Compound, Space group, Case, Functional, Remark, Result
CdCl₂ (cadmium chloride), R3̄m, "two-dimensional crystal, 1 layer", PBE+D3(BJ), -, mean nearest-neighbour distance 2.659 Å; thickness d from the bottommost to the topmost atom 2.929 Å; unit cell dimension a 3.844 Å
CNb₂Si, P4/mmm, "(110) surface, 4.8 Å film", DFT-PBE, -, mean nearest-neighbour distance 2.244 Å; film thickness measured between the outermost atomic centers 3.613 Å; shortest interatomic distance 2.002 Å
GaN₂Sc, Pmn2₁, "(100) surface, 8.3 Å film", DFT-PBEsol, -, mean nearest-neighbour distance 1.939 Å; film thickness measured between the outermost atomic centers 6.922 Å; shortest interatomic distance 1.857 Å
hexagonal molybdenum phosphide, -, "(112̄0) surface, 6.4 Å film", DFT-PBEsol, -, mean nearest-neighbour distance 2.390 Å; film thickness measured between the outermost atomic centers 5.045 Å; shortest interatomic distance 2.357 Å
HfO2, Pca21, "(100) surface, 5.2 Å film", DFT-r2SCAN, -, mean nearest-neighbour distance 1.987 Å; film thickness measured between the outermost atomic centers 4.480 Å; shortest interatomic distance 1.980 Å
Mg₃S₄Zn, P6̄m2, "(112̄0) surface, 10.6 Å film", DFT-PBEsol, -, mean nearest-neighbour distance 2.391 Å; film thickness measured between the outermost atomic centers 8.796 Å; shortest interatomic distance 2.269 Å
hcp yttrium, -, "(101̄0) surface, 9.3 Å film", DFT-r2SCAN, -, mean nearest-neighbour distance 3.481 Å; film thickness measured between the outermost atomic centers 7.223 Å; shortest interatomic distance 3.448 Å
Hf₂ReZn, Fm3̄m, "(110) surface, 9.2 Å film", DFT-PBEsol, -, mean nearest-neighbour distance 2.736 Å; film thickness measured between the outermost atomic centers 6.900 Å; shortest interatomic distance 2.636 Å
GeO₄Sn, P4̄2₁m, "(100) surface, 4.6 Å film", DFT-r2SCAN, -, mean nearest-neighbour distance 1.802 Å; film thickness measured between the outermost atomic centers 4.489 Å; shortest interatomic distance 1.733 Å
Au2O3, Fdd2, "(010) surface, 13.0 Å film", DFT-PBE, -, mean nearest-neighbour distance 1.992 Å; film thickness measured between the outermost atomic centers 11.75 Å; shortest interatomic distance 1.962 Å
CoIn₂Na₃O₆, C2/m, "(010) surface, 9.4 Å film", DFT-r2SCAN, -, mean nearest-neighbour distance 2.083 Å; film thickness measured between the outermost atomic centers 7.763 Å; shortest interatomic distance 1.938 Å
HgTe (mercury telluride), F4̄3m, "(110) surface, 7.1 Å film", DFT-PBE, -, mean nearest-neighbour distance 2.825 Å; film thickness measured between the outermost atomic centers 5.059 Å; shortest interatomic distance 2.813 Å
Mo₂TaW, Fm3̄m, "(110) surface, 6.7 Å film", DFT-PBEsol, -, mean nearest-neighbour distance 2.684 Å; film thickness measured between the outermost atomic centers 4.454 Å; shortest interatomic distance 2.647 Å
YNbO4, P21, "(001) surface, 10.6 Å film", DFT-PBEsol, -, mean nearest-neighbour distance 2.007 Å; film thickness measured between the outermost atomic centers 9.546 Å; shortest interatomic distance 1.917 Å
AgCuZn₂, P4/mmm, "(110) surface, 6.4 Å film", DFT-PBE, -, mean nearest-neighbour distance 2.603 Å; film thickness measured between the outermost atomic centers 4.382 Å; shortest interatomic distance 2.517 Å
CsI₂Rb, -, "slab cut parallel to the (112̄0) plane, about 11 Å thick ({110} on the underlying cubic axes), with Tl for the outermost Rb", DFT-PBE, -, mean nearest-neighbour distance 3.569 Å; thickness d from the bottommost to the topmost atom 8.158 Å; separation between a replacement atom and the closest atom in the rest of the thin film 3.368 Å
CdHgTe₂, R3m, "(112̄0) surface, 6.9 Å film", DFT-PBEsol, -, mean nearest-neighbour distance 2.773 Å; film thickness measured between the outermost atomic centers 5.009 Å; shortest interatomic distance 2.758 Å
Ge₂Si₂TiZr, C2, "(100) surface, 8.7 Å film", DFT-PBEsol, -, mean nearest-neighbour distance 2.571 Å; film thickness measured between the outermost atomic centers 6.684 Å; shortest interatomic distance 2.513 Å
In3Al2P5, I-4m2, "(100) surface, 8.1 Å film", DFT-PBEsol, -, mean nearest-neighbour distance 2.431 Å; film thickness measured between the outermost atomic centers 6.756 Å; shortest interatomic distance 2.329 Å
Pb₃Si₅, R3m, "(112̄0) surface, 4.3 Å film", DFT-PBE, -, mean nearest-neighbour distance 2.507 Å; film thickness measured between the outermost atomic centers 3.475 Å; shortest interatomic distance 2.276 Å
PtTe, R-3m, "sheet, 2 layers", r2SCAN+D3(BJ), -, mean nearest-neighbour distance 2.598 Å; thickness d from the bottommost to the topmost atom 10.76 Å; average interlayer spacing 6.763 Å
ilmenite lithium niobate, -, "(0001) surface, 9.5 Å film", DFT-PBEsol, -, mean nearest-neighbour distance 1.915 Å; film thickness measured between the outermost atomic centers 7.692 Å; shortest interatomic distance 1.880 Å
AgGaSeTe, P3m1, "(112̄0) surface, 5.8 Å film", DFT-PBEsol, "doubtful: the cells may differ in a second way, such as a distortion that only some of them made, so their differences needn't come from the stated change", mean nearest-neighbour distance 2.514 Å; film thickness measured between the outermost atomic centers 5.234 Å; shortest interatomic distance 2.439 Å
CuV₂O₆ (copper metavanadate), P1̄, "(100) surface, 3.5 Å film", DFT-PBEsol, -, mean nearest-neighbour distance 1.712 Å; film thickness measured between the outermost atomic centers 2.316 Å; shortest interatomic distance 1.660 Å